Calculated properties

HSE06 hybrid DFT run on diamond (carbon), silicon on a lattice site, neutral finished: Si self-force constant (same in all directions) = 53.1 eV/Å²
HSE06 hybrid DFT run on B3 aluminium phosphide, silicon-for-aluminum substitution, charge +1 finished: Si self-force constant (same in all directions) = 14.7 eV/Å²
HSE06 hybrid DFT run on indium(III) phosphide, silicon interstitial, charge +2 finished: Si self-force constant (same in all directions) = 6.8 eV/Å²
HSE06 hybrid DFT run on gallium(III) phosphide, silicon-for-phosphorus substitution, charge -1 finished: Si self-force constant (same in all directions) = 14.6 eV/Å²
HSE06 hybrid DFT run on tetragonal germanium oxide, silicon-for-germanium substitution, neutral finished: minimum principal value of the onsite force-constant tensor Φii of the silicon atom = 17.8 eV/Å², intermediate principal on-site spring constant k_mid of silicon = 25.3 eV/Å², on-site IFC of Si (stiffest axis) = 34.3 eV/Å²